antiparallel bilayer of CdI2-type ZnI2 in AbC CbA stacking, anion positions in capital letters, lowest atomic plane first by HSE06-D3(BJ) on r²SCAN+rVV10 geometries (remark: not checked against measurements; sensitive to the layer spacing, which this method didn't relax) -> energy relative to AbC AcB stacking 99.58 meV per unit cell
an antiparallel bilayer of CdI2-type CaBr2 with its upper layer shifted 1/6 of the cell's long diagonal from AbC CbA stacking, sites lettered from the bottom, anions in capitals, AbC AcB is at 1/3 by r²SCAN+rVV10 (remark: not checked against measurements) -> energy relative to AbC AcB stacking 42.52 meV per unit cell, interlayer spacing between the facing atomic planes 3.619 Å, electrostatic potential step (vacuum above minus below) -5.2 mV
AbC CbA-stacked HfSSe/ZrS2 heterobilayer with HfSSe on top, ordered Se-Hf-S from the bottom, stacking listed bottom to top, anions in uppercase, layers strained to a common in-plane lattice constant by optB86b-vdW (remark: not checked against measurements; sensitive to the choice of valence shells) -> energy relative to AbC AcB stacking 66.06 meV per unit cell, interlayer spacing between the facing atomic planes 3.541 Å
a bilayer of BiTeI (I-Bi-Te from the bottom) on BiTeI (Te-Bi-I from the bottom) with its upper layer shifted 5/12 of the cell's long diagonal from AbC CbA stacking, sites lettered from the bottom, anions in capitals, AbC AcB is at 1/3 by r²SCAN+rVV10 (remark: not checked against measurements) -> energy relative to AbC AcB stacking 9.54 meV per unit cell, interlayer spacing between the facing atomic planes 3.439 Å, electrostatic potential step (vacuum above minus below) 1.5 mV